Simulation summary

With HSE06, we obtain for the point defect $\mathrm{Mg_{Li}}$ in LiLa$_2$AuO$_2$Se$_2$ (P-4m2) (site fraction 1/4) (remark: doubtful: it includes the strain energy of another functional's geometry) a substitution energy of 1.8 eV.
With HSE06, we obtain for the point defect $\mathrm{Sb_{Al}}$ (next to 7 Al and 5 Mn) in rhombohedral Mn$_5$Al$_8$ (site fraction 1/16) (remark: doubtful: it includes the strain energy of another functional's geometry) a substitution energy of 0.5 eV.
With r2SCAN, we obtain for In substituting for Au (6-fold site) in Ni3Au3Te8 (R-3m) (1 in 6) a substitution energy of -0.5 eV.
Calculations on the point defect $\mathrm{Sb_{P}}$ in LaPS (Pnma) (site fraction 1/8) with optB88-vdW (remark: doubtful: it includes the strain energy of another functional's geometry) yield a substitution energy of 0.6 eV.